Calculated properties

With r2SCAN, we obtain for tetragonal yttrium nickel germanide (YNiGe) (space group I4$_1$md, no. 109) a formation energy of -0.81 eV/atom. With r2SCAN, we obtain for a (010)-oriented surface of orthorhombic scandium titanium nitride (Sc$_3$TiN$_4$) (space group Cmmm, no. 65) a surface energy of 1.41 J/m2. Calculations on Na15Al17Se32 (space group P1) with r2SCAN yield a density of 3.35 g/cm³, an energy above competing phases of 27 meV/atom and a cohesive energy of 3.65 eV/atom. Calculations on Li2SrBr4 (space group Imma) with r2SCAN yield a density of 3.41 g/cm³, an energy above competing phases of 46 meV/atom and a cohesive energy of 3.45 eV/atom. With r2SCAN, we obtain for orthorhombic Sc$_3$Ni intermetallic (space group Cmcm, no. 63) (remark: the magnetic order is undecided) a magnetic moment of 0.25 μB/atom. With r2SCAN, we obtain for triclinic calcium palladium oxide (Ca$_2$Pd$_5$O$_{12}$) (space group P-1, no. 2) a volume of 13.1 Å³/atom. Calculations on Ba3Zr2O7 (space group I4/mmm) with HSE06 yield a calculated band gap of 4.69 eV. With r2SCAN+rVV10, we obtain for tetragonal ordered In$_{0.5}$Al$_{0.5}$Bi (space group I-42d, no. 122) a bulk modulus of 42 GPa.